Simulation summary

Q: What does DFT-r2SCAN give for Mo2TcSi (P42/mmc)?
A: The ΔH<sub>f</sub> is -0.28 eV per atom.

Q: What does DFT-r2SCAN give for Zr<sub>2</sub>Y<sub>2</sub>N<sub>3</sub> (C2/m)?
A: The calculated density is 6.16 g/cm3, the formation energy with respect to competing phases is 42 meV/atom, the cohesive energy E<sub>c</sub> is 6.53 eV per atom and the N(E<sub>F</sub>) is 0.33 per eV per atom.

Task: estimate the r2SCAN, from the optical spectrum result for CuZnSe2 (P3m1).
Answer: free-carrier plasma frequency ω<sub>p</sub> 2.71 eV

Q: What does DFT-HSE06 give for SnZnP<sub>2</sub>O<sub>7</sub> (P-1)?
A: The theoretical band gap is 4.97 eV.